Simulation summary

formula  space group  system  theory  remark  top zone-centre optical mode [cm^-1]
HfPdAgSn  F-43m  on the lattice of HfPdAgAl  HSE06  without LO-TO splitting  164